First-principles data

## VSc15C8 (P3m1)
r²SCAN results
bulk modulus: 83 GPa

## SiSe (Pnma), spin polarisation off
r2SCAN+rVV10 results
formation energy: -0.15 eV per atom

## La3SnN2 (C2/m)
HSE results
volume: 26.6 Å³ per atom

## Sn2CdBeP4 (I-4)
HSE results
computed least direct gap: 1.61 eV
computed band gap with spin-orbit coupling: 1.58 eV
density: 4.47 g/cm³
energy above competing phases: 35 meV/atom